DFT results

[HSE] hexagonal Cu2Sn3(0001) (P6_3/mmc, #194), 6.3 Å film: workfunction = 4.05 eV
[HSEsol] PoHgSe2 (C2/m), sheet, 3 layers: electron affinity χ = 4.27 eV
[HSE] hexagonal InBi(11-20) (P6_3mc, #186), 9.5 Å film (remark: doubtful: it includes the strain energy of another functional's geometry): surface energy γ = 0.24 J/m2
[r²SCAN] orthorhombic BeHgS2(100) (Pna2_1, #33), 16.0 Å film: surface energy γ = 0.36 J/m2
[MS-B86bl] FeIr2Pt, (100) film, about 8 Å thick: theoretical E_gap = 0.00 eV
[MACE-MPA-0 (machine-learned potential)] CaNiCN (P4/nmm), (100) surface, 5.1 Å film: surface energy γ = 1.13 J/m2
[r²SCAN] monoclinic Ag7In2Sn (Cm, #8): compression modulus = 85 GPa
[r²SCAN+SOC] rhombohedral YPt2Pd3(0001) (R-3m, #166), 21.1 Å film: workfunction = 4.17 eV
[HSE] HfIrAl5 (P4/mmm), neutral Ir-on-Al antisite (11-fold site), 56-atom cell, from the pure elements (remark: doubtful: it includes the strain energy of another functional's geometry): defect formation enthalpy ΔH_f = -0.58 eV
[HSE] tetragonal RbNaS (P4/nmm, #129): theoretical largest eigenvalue gap in the neighborhood of the Fermi level = 3.409 eV, theoretical ε(lowest unoccupied) − ε(highest occupied) = 3.409 eV
[HSE] tetragonal Sc2MoMn(110) (P4mm, #99), 4.3 Å film: theoretical E_gap = 0.00 eV
[DFT-LDA] Ga8Te3Se3S2 (Cm), Sn substituting for Ga (site 4 of 8), 1 in 16: theoretical ε(lowest unoccupied) − ε(highest occupied) = 0.000 eV